Computed values

We ran binary-encounter-Bethe (BEB) theory on G0W0 levels//ωB97X-D3(BJ) on gaseous TeMe (name: methyltellurium) (remark: not checked against measurements) and found that its total electron-impact ionization cross section at 50 eV is 9.17 Å², its total electron-impact ionization cross section at 70 eV is 9.02 Å², its total electron-impact ionization cross section at 100 eV is 8.26 Å², its total electron-impact ionization cross section at 200 eV is 6.03 Å², its total electron-impact ionization cross section at 500 eV is 3.32 Å² and its total electron-impact ionization cross section at 1000 eV is 1.96 Å².
When gaseous Te(NH2)(OtBu) (name: amido(tert-butoxo)tellurium) is calculated with binary-encounter-Bethe (BEB) theory on G0W0 levels//ωB97X-D3(BJ) (remark: not checked against measurements), the total electron-impact ionization cross section at 50 eV is 20.7 Å², the total electron-impact ionization cross section at 70 eV is 21.6 Å², the total electron-impact ionization cross section at 100 eV is 20.8 Å², the total electron-impact ionization cross section at 200 eV is 16.3 Å², the total electron-impact ionization cross section at 500 eV is 9.48 Å² and the total electron-impact ionization cross section at 1000 eV is 5.72 Å².
When gaseous PtCl2(tmeda) (name: dichloro(tetramethylethylenediamine)platinum) is calculated with binary-encounter-Bethe (BEB) theory on G0W0 levels//ωB97X-D3(BJ) (remark: not checked against measurements), the total electron-impact ionization cross section at 50 eV is 36.8 Å², the total electron-impact ionization cross section at 70 eV is 38.4 Å², the total electron-impact ionization cross section at 100 eV is 37.0 Å², the total electron-impact ionization cross section at 200 eV is 29.1 Å², the total electron-impact ionization cross section at 500 eV is 17.0 Å² and the total electron-impact ionization cross section at 1000 eV is 10.2 Å².
When gaseous RhCp(CO)(thf) (name: carbonyl(cyclopentadienyl)(tetrahydrofuran)rhodium) is calculated with binary-encounter-Bethe (BEB) theory on G0W0 levels//ωB97X-D3(BJ) (remark: not checked against measurements), the total electron-impact ionization cross section at 50 eV is 34.4 Å², the total electron-impact ionization cross section at 70 eV is 36.4 Å², the total electron-impact ionization cross section at 100 eV is 35.6 Å², the total electron-impact ionization cross section at 200 eV is 28.5 Å², the total electron-impact ionization cross section at 500 eV is 16.9 Å² and the total electron-impact ionization cross section at 1000 eV is 10.3 Å².
When gaseous GeEt (name: ethylgermanium) is calculated with binary-encounter-Bethe (BEB) theory on G0W0 levels//ωB97X-D3(BJ) (remark: not checked against measurements), the total electron-impact ionization cross section at 50 eV is 10.6 Å², the total electron-impact ionization cross section at 70 eV is 10.6 Å², the total electron-impact ionization cross section at 100 eV is 9.86 Å², the total electron-impact ionization cross section at 200 eV is 7.36 Å², the total electron-impact ionization cross section at 500 eV is 4.12 Å² and the total electron-impact ionization cross section at 1000 eV is 2.45 Å².
When gaseous IrCp(vtms)(CO) (name: carbonyl(cyclopentadienyl)(vinyltrimethylsilane)iridium) is calculated with binary-encounter-Bethe (BEB) theory on Hartree-Fock orbitals with an ωB97M-V threshold (remark: not checked against measurements), the total electron-impact ionization cross section at 50 eV is 33.0 Å², the total electron-impact ionization cross section at 70 eV is 35.0 Å², the total electron-impact ionization cross section at 100 eV is 34.3 Å², the total electron-impact ionization cross section at 200 eV is 27.3 Å², the total electron-impact ionization cross section at 500 eV is 16.1 Å² and the total electron-impact ionization cross section at 1000 eV is 9.79 Å².
We ran binary-encounter-Bethe (BEB) theory on G0W0 levels//ωB97X-D3(BJ) on gaseous Mo(allyl) (name: (allyl)molybdenum) (remark: not checked against measurements) and found that its total electron-impact ionization cross section at 50 eV is 17.0 Å², its total electron-impact ionization cross section at 70 eV is 17.2 Å², its total electron-impact ionization cross section at 100 eV is 16.3 Å², its total electron-impact ionization cross section at 200 eV is 12.5 Å², its total electron-impact ionization cross section at 500 eV is 7.16 Å² and its total electron-impact ionization cross section at 1000 eV is 4.30 Å².
We ran binary-encounter-Bethe (BEB) theory on G0W0 levels//ωB97X-D3(BJ) on gaseous SnH2(OMe2) (name: (dimethyl ether)dihydridotin) (remark: not checked against measurements) and found that its total electron-impact ionization cross section at 50 eV is 13.3 Å², its total electron-impact ionization cross section at 70 eV is 13.5 Å², its total electron-impact ionization cross section at 100 eV is 12.7 Å², its total electron-impact ionization cross section at 200 eV is 9.74 Å², its total electron-impact ionization cross section at 500 eV is 5.58 Å² and its total electron-impact ionization cross section at 1000 eV is 3.35 Å².